{"formula": "monoclinic HfO2", "sg": "P21/c", "case": "In on Hf's site next to Y on Hf's site, charge -1, spin 1/2, about C1 symmetry", "xc": "r2SCAN on HSE06 geometries", "remark": "this charge is never the stable one", "integrated spin density summed over all Hf sites [electrons]": -0.03, "integrated spin density summed over all In sites [electrons]": 0.00, "integrated spin density summed over all O sites [electrons]": 1.03, "integrated spin density summed over all Y sites [electrons]": 0.00}
{"formula": "HfSiO4", "sg": "I41/amd", "case": "La on Hf's site next to a vacancy of O, charge -2, spin 1/2, about Cs symmetry", "xc": "r2SCAN on HSE06 geometries", "integrated spin density summed over all Hf sites [electrons]": 0.42, "integrated spin density summed over all La sites [electrons]": 0.18, "integrated spin density summed over all O sites [electrons]": 0.25, "integrated spin density summed over all Si sites [electrons]": 0.15}
{"formula": "HZO", "sg": "#7", "case": "Ta substituting for Hf (Ta_Hf), polar orthorhombic phase, alternating Hf/Zr (001) layers, charge state 0, S = 1/2, approximately C1 symmetry", "xc": "HSE06", "integrated spin density summed over all Hf sites [electrons]": 0.01, "integrated spin density summed over all O sites [electrons]": 0.23, "integrated spin density summed over all Ta sites [electrons]": 0.70, "integrated spin density summed over all Zr sites [electrons]": 0.07}
{"formula": "quartz (silica)", "sg": "#154", "case": "defect pair of Hf substituting for Si and a native O interstitial (Hf_Si–O_i), q = +2, S = 1, approximate C1 symmetry", "xc": "HSE06", "integrated spin density summed over all Hf sites [electrons]": 0.00, "integrated spin density summed over all O sites [electrons]": 1.98, "integrated spin density summed over all Si sites [electrons]": 0.02}